Simulation summary

crystal; case; theory; quadrupole coupling constant CQ(²⁷Al) [MHz]; spin density integrated over the atom's Voronoi cell [electrons]
AlN; Li-Zn pair (Li_{Al}–Zn_{Al}), charge 0, spin 3/2, about Cs symmetry, nucleus: Al with 4 N at 1.87 to 1.89 Å, 1.89 Å from the atom with the most spin, mean of 2 alike, the lower in isotropic coupling's size of 2 such; PBEsol on HSE06 geometries; 3.10; 0.001